B2 CsCl
functional: r2SCAN+rVV10
net spin moment: 0.00 Bohr magnetons per atom

NaCuHfSeS2 (space group Cmcm)
functional: r²SCAN
net spin moment: 0.00 Bohr magnetons per atom

LuBiTe (space group P4/nmm)
functional: rev-vdW-DF2
net spin moment: 0.00 Bohr magnetons per atom

NaAcGeSe4 (space group P21)
functional: r²SCAN
net spin moment: 0.00 Bohr magnetons per atom

ordered HfSn0.5Ge0.5Te3 (space group Cm)
functional: r2SCAN+rVV10
net spin moment: 0.00 Bohr magnetons per atom

NbSbS2 (space group P-6m2)
functional: vdW-DF-cx
net spin moment: 0.00 Bohr magnetons per atom

PdIn (space group Pm-3m)
functional: GGA-PBEsol
net spin moment: 0.00 Bohr magnetons per atom

MgNiGe2 (space group Pbam)
functional: r²SCAN
net spin moment: 0.00 Bohr magnetons per atom

YAg3Al2 (space group P6/mmm)
functional: r²SCAN
net spin moment: 0.00 Bohr magnetons per atom

LiAlGe (space group P4/nmm)
functional: GGA-PBEsol
net spin moment: 0.00 Bohr magnetons per atom

Na2BaO(O2) (space group P6_3mc)
functional: r²SCAN
net spin moment: 0.00 Bohr magnetons per atom

LiNbF6 (space group R-3)
functional: r2SCAN+rVV10
net spin moment: 0.00 Bohr magnetons per atom

ScFeGa4Si (space group P4/mmm)
functional: r²SCAN
net spin moment: 0.00 Bohr magnetons per atom

VMo2SiC (space group Cmcm)
functional: r²SCAN
net spin moment: 0.00 Bohr magnetons per atom

SrInGaO4 (space group I-4)
functional: HSE
net spin moment: 0.00 Bohr magnetons per atom

C15 ZrV2
functional: r²SCAN
remark: the magnetic order is undecided
net spin moment: 0.00 Bohr magnetons per atom